DFT (r2SCAN) gives Cu$_{2}$PbTl$_{3}$F$_{9}$ in C2/m a ΔE to next VB (same spin) of 0.03 eV.

DFT (r2SCAN) predicts that Pt$_{5}$Ni$_{2}$Ta in Pbam has an abs(m$_{spin}$) on Ni (SOC) of 0.53 μB.